Computed values

Calculations on orthorhombic Ga₂AsSb (010) (Pmc2₁) (7.3 Å film) with vdW-DF-cx yield a VBM depth below vacuum of 4.4 eV.

Calculations on tetragonal Mo₂CuNiAl₈ (P4/mmm) with DFT-PBEsol yield an enthalpy of formation of -0.2 eV atom⁻¹.

Calculations on a neutral vacancy on the Zr sublattice (V_{Zr}) (site 2 of 3) in trigonal Zr₂S₃Se (P-3m1) (36-atom cell, from the pure elements) with DFT-PBE (remark: doubtful: it includes the strain energy of another functional's geometry) yield a ΔE_f of 7.0 eV.

Calculations on cubic Cs₂YAgF₆ (110) (Fm-3m) (6.6 Å film) with rev-vdW-DF2 yield an electron affinity (EA) of 3.4 eV.

Calculations on tetragonal FeCo₄ (I4/mmm) with MACE-MPA-0 (machine-learned potential) yield an elastic stiffness constant C44 of 125.4 GPa, a Voigt-Reuss-Hill Poisson ratio ν_VRH of 0.307, a speed of sound (longitudinal, polycrystalline) of 5.436 km/s, a transverse sound velocity v_t of the polycrystalline aggregate of 2.866 km/s and an elastic Debye temperature θ_D of 426.2 K.

Calculations on a neutral vacancy on the Sc sublattice (V_{Sc}) in trigonal ScAl₂N₃ (P3m1) (24-atom cell) with DFT-PBE yield a total spin moment per cell of 3 μ_B and a maximum spin magnetic moment on a single atom of 0.505 μ_B.

With DFT (r2SCAN), we obtain for the (100) surface of WMoN2 (Imm2) (5.7 Å film) a vacuum work function of 4.5 eV.

With DFT-PBE, we obtain for trigonal Ga₂NP (11-20) (P3m1) (7.1 Å film) an electron affinity (EA) of 4.3 eV.

With DFT-PBEsol, we obtain for a (001)-oriented film of VNi₂ (about 8 Å thick, with Ag for the outermost Ni) an average DOS within approximately ±0.2 eV of the Fermi level of 0.859 states/eV per atom.

Calculations on matlockite-type SrFBr (P4/nmm) with DFT-PBEsol yield a computed minimum direct band gap of 5.038 eV.

With DFT (r2SCAN), we obtain for a neutral vacancy on the Ca sublattice (V_{Ca}) in tetragonal CaN₂ (I4/mmm) (24-atom cell) a mean radial displacement of the defect's first coordination shell (positive outward) of 0.038 Å and a maximum host-atom displacement of 0.051 Å.

With DFT-PBE, we obtain for the (110) surface of L10 NiFe (P4/mmm) (5.3 Å film) a ⟨d_NN⟩ of 2.484 Å, a slab thickness between the outermost nuclei of 3.516 Å and a closest atom–atom distance of 2.475 Å.